First-principles data

HfPt9Zn2 [P4/mmm], Au substituting for Pt (site 3 of 4), 1 in 18
functional: vdW-DF2
substitutional energy: 0.25 eV

Ir3Pt [I4/mmm, No. 139], (1 0 0) facet, slab thickness = 7.7 Å
functional: vdW-DF2
electron work function: 5.61 eV

MgMn2O8, point defect Re_{Mn} in a sheet, site fraction 1/6
functional: HSE06
calculated largest gap near EF: 3.174 eV
calculated E_LUMO − E_HOMO: 3.174 eV

Ag3Zn3In [P63/m], (0001) surface, 9.3 Å film
functional: HSE12s
remark: doubtful
DOS within ~0.2 eV of EF: 0.329 states/eV per atom

Ca6MoO8 [Fm-3m, No. 225], point defect v_{O}[0] (6-fold site), pure-element reservoirs, 30-atom supercell
functional: PBEsol
energy of formation: 7.01 eV

NiCu [P6_3/mmc, No. 194], point defect Cu_{Ni}[0], cell size N_atoms = 36
functional: PBEsol
remark: doubtful
DOS within ~0.4 eV of EF: 1.083 states/eV per atom
total magnetization of the cell: 2.748 μ_B

ScIn6AlN8 [C2/m, No. 12], point defect v_{In}[0] (site 1 of 3), pure-element reservoirs, 32-atom supercell
functional: PBEsol
remark: doubtful
energy of formation: 4.69 eV

CdHgSeTe [Pmc2_1, No. 26], (0 1 0) facet, slab thickness = 7.7 Å
functional: HISS
remark: doubtful: it includes the strain energy of another functional's geometry
γ_surf: 0.23 J m-2